DFT results

DD-r2SCAN gives a zinc–silicon defect pair (Zn_Ga–Si_Ga) in gallium(III) nitride (GaN) (minimum-energy configuration at every charge state) (remark: not checked against measurements) a relaxation volume ΔV_rel of the 0 charge state of -3.7 Å³, a strain derivative of the formation energy in charge state 0 under tensile biaxial strain in the (001) plane of 70 meV/%, a strain derivative of the defect formation energy for uniaxial stress along [100] (tensile strain positive), charge state 0, minimum over defect orientations of 15 meV/% and a dE_f/dε for uniaxial stress ∥ [100] (ε > 0 in tension, q = 0, max. over orientations) of 28 meV/%.